First-principles data

Compound	Space group	Functional	Result
SrNiF6	R-3	r2SCAN + SOC	spin-splitting energy ΔE (VB) 0.00 meV; valence-band spin-splitting strength αv 0.00 eV Å; conduction-electron spin splitting 0.00 meV; spin-splitting strength α in the conduction band 0.00 eV Å
TlVS2O8	P-3, trigonal	r2SCAN+U	S 3p electron count per atom (filled states) 1.2; band center ε_3p − E_VBM of occupied S states -7.53 eV; O 2p electron count per atom (filled states) 4.9; band center ε_2p − E_VBM of occupied O states -4.25 eV
WTa2	Cmcm, orthorhombic	r²SCAN	reflectance at 450 nm 49 %; reflectance at 550 nm 51 %; reflectance at 633 nm 53 %; reflectance at 650 nm 54 %
Fr2SeBr4Cl2	I4/mmm, tetragonal	r2SCAN+rVV10	conduction-band effective mass 0.51 m0